With PET-OMAD-S (machine-learned potential), we obtain for a sheet of TaWMoS6 (-1.2% biaxial strain in its plane) an E_strained − E_unstrained of 4.207 meV per atom and a mean in-plane 2D stress (positive = tensile) of -1.956 N/m. Calculations on tetragonal Mn3Co3GaSn (P4mm) with PBEsol yield a magnetic moment per atom of 1.31 μB per atom.